DFT results

ClO3F (0001) (R3m) by r2SCAN+rVV10 -> specific surface energy 0.09 J m-2
CaHfO3 (R3c) by DFT-r2SCAN -> bulk modulus B 165 GPa
Mn7Ni4Al5 (110) (P-43m) by DFT-r2SCAN -> specific surface energy 1.65 J m-2
sphene (CaTiSiO5) (C2/c) by PBE0 -> total magnetic moment per atom 0.00 μ_B/atom
CsNaCaI3Br (Pnma), temperature: 300 by DFT-r2SCAN -> lattice contribution to the c-axis thermal conductivity at 300 K from Boltzmann transport theory at the r2SCAN level 0.19 W/m-K
AcTa2O6 (P4/mmm) by r2SCAN+rVV10 -> mass per unit volume 8.94 g cm⁻³, energy relative to competing phases 46 meV/atom, cohesive energy (E_coh) 7.51 eV atom⁻¹, density of states at the Fermi level 0.34 per eV per atom
Bi2MnTiO6 (100) (P1) by r2SCAN+U (remark: may be polar) -> specific surface energy 0.78 J m-2
Ra2HfTiO6 (Fm-3m), (210) surface by DFT-r2SCAN -> VBM depth below vacuum 5.22 eV
Te4I (R-3m) by r2SCAN, from the Fermi surface -> r2SCAN mean plasma frequency ωp 6.67 eV
FeCo4Ni2CuB4 (Pm) by DFT-r2SCAN -> maximum local magnetic moment 2.52 μB, saturation magnetic polarisation Js 0.00 T, abs(P(EF)) 0.00 %, energetic preference for ferromagnetism over the lowest-lying alternative ordering -16 meV per magnetic atom
HfTe2O6 (C2/m), (21-1) surface by DFT-r2SCAN (remark: perhaps lowered by a distortion) -> specific surface energy 0.19 J m-2
Fe3Pt (110) (Immm) by DFT-r2SCAN -> electron work function 4.45 eV
trigonal Mg3As2, temperature: 300 by Boltzmann equation in PET-MAD, on a structure that the potential relaxed and DFT didn't -> orientationally averaged κph at T = 300 K from the BTE with MLIP force constants 2.40 W/m-K, phonon thermal conductivity in the direction of highest conductivity at 300 K from Boltzmann transport calculations with an ML potential 2.46 W/m-K, lowest directional lattice thermal conductivity at 300 K from the Boltzmann transport equation with a machine-learning interatomic potential 2.38 W/m-K, max-to-min anisotropy ratio of the phonon thermal conductivity at 300 K from BTE calculations with a machine-learned force field 1.03, direction-averaged LTC in the isotopically pure limit at 300 K (MLP-based phonon BTE) 2.43 W/m-K, MLIP-predicted mean relative line width of the phonon modes at 300 K from the Peierls-Boltzmann equation 3.69 %
Cu3AuO2 (R-3m) by r2SCAN+U -> bulk modulus B 116 GPa
ScHf2N3 (P-3m1), spin-orbit: if heavy by the bands' velocities (r2SCAN, with PBEsol's spin-orbit correction) -> ħω_p (r2SCAN, incl. any SOC correction) 7.07 eV
IrSbTe (P2_13) by DFT-HSE06 -> calculated minimum direct band gap 1.61 eV, calculated band gap including spin-orbit coupling 1.22 eV
SnW2O6 (P4_2/mnm) by r2SCAN+U -> maximum local magnetic moment 0.95 μB, saturation magnetic polarisation Js 0.00 T, energetic preference for ferromagnetism over the lowest-lying alternative ordering -10 meV per magnetic atom
Ru2HfSi (Fm-3m) by DFT-HSE06 -> calculated minimum direct band gap 0.92 eV
Sb4Se5S (R3m) by r2SCAN+rVV10 -> heat of formation -0.26 eV atom⁻¹
La2Ti4O11 (P6_3) by DFT-r2SCAN -> mass per unit volume 5.50 g cm⁻³, energy relative to competing phases 103 meV/atom, cohesive energy (E_coh) 6.84 eV atom⁻¹
LiNb3O8 (C2/c) by DFT-HSE06 -> low-frequency dielectric constant 31.0; vs experiment: LiNb3O8 (P21/c): static permittivity = 34 (ceramic, at microwave frequency)
SrPd2Zn2 (I4/mmm) by DFT-r2SCAN -> mass per unit volume 7.19 g cm⁻³, energy relative to competing phases 50 meV/atom, cohesive energy (E_coh) 3.15 eV atom⁻¹, density of states at the Fermi level 0.31 per eV per atom
Y2MnCo3 (R-3m), double counting: fixed, bands: r2scan, kelvin: 600, wavelength: 5000 by r2SCAN+DMFT at 600 K with a fixed double counting, paramagnetic, from the conductivity under 0.5 eV -> plasma energy from the DMFT conductivity integrated up to 0.5 eV 4.18 eV
TiTe5 (Cmcm) by r2SCAN+rVV10 -> heat of formation -0.41 eV atom⁻¹
pyrite FeS2 (Pa-3), (210) surface, no spin by DFT-r2SCAN (remark: may be polar) -> specific surface energy 1.58 J m-2
ZnSn3O6 (Ia-3) by r2SCAN, from the optical spectrum -> free-carrier plasma energy 2.19 eV
AgAlSi2As4 (I-4), temperature: 600, bands: hse06, carriers: electrons, doping: 19 by r2SCAN's bands fitted to HSE06's (with spin-orbit coupling) -> HSE06 band gap of the underlying bands, including spin–orbit coupling 1.37 eV
anti-La2O3-type Mg3N2 by DFT-HSE06 -> calculated minimum direct band gap 2.83 eV, mass per unit volume 2.94 g cm⁻³, energy relative to competing phases 132 meV/atom; vs experiment: Mg3N2 (anti-bixbyite, Ia-3): band gap = 2.8 eV; Mg3N2 (cubic, Ia-3): density = 2.71 g/cm³ (298 K)
BaY4Si5O17 (P2_1/m) by first-order quasi-harmonic phonons in HSE06 (with r2SCAN's k-mesh correction) -> HSE06 volume at 300 K including vibrational effects 13.49 Å3/atom, proportion of the positive thermal expansion contribution cancelled by negative-Grüneisen phonons at 300 K in HSE06 22 %
MnPd7 (Fm-3m) by DFT-r2SCAN -> heat of formation -0.20 eV atom⁻¹
CsCuO (I4/mmm) by r2SCAN+U -> heat of formation -1.13 eV atom⁻¹
Li2MgS2 (P-3m1), temperature: 300, grain: 20 by Boltzmann equation in r2SCAN -> mean κ_lat at T = 300 K obtained by solving the phonon Boltzmann equation with r2SCAN force constants 6.31 W/m-K, κ_lat along the lowest-conductivity axis (T = 300 K, BTE, r²SCAN) 6.26 W/m-K, r2SCAN Boltzmann-transport lattice thermal conductivity anisotropy (highest/lowest direction) at 300 K 1.02, average relative linewidth ⟨Γ/ω⟩ at 300 K from the r2SCAN phonon Boltzmann equation 1.99 %, off-diagonal share of the lattice thermal conductivity at 300 K from r2SCAN Boltzmann transport 3.74 %, r2SCAN orientationally averaged lattice thermal conductivity κ_lat for 20 nm grains at 300 K 3.5 W/m-K